formula & case & method & remark & mean Born effective charge of Gd [e] & mean Born effective charge of Hf [e] & mean Born effective charge of O [e] \\
\hline
O-deficient, Gd-doped monoclinic HfO$_2$ (P21/c), 6.25% of cation sites holding Gd and 1.56% of O sites empty for charge neutrality & -1% biaxial strain relative to the polar phase's (111) plane, lowest-energy orientation for this phase, one Hf$_{30}$Gd$_2$O$_{63}$ SQS cell & r2SCAN+rVV10 & the monoclinic phase is strongly distorted & 3.97 & 5.15 & -2.58 \\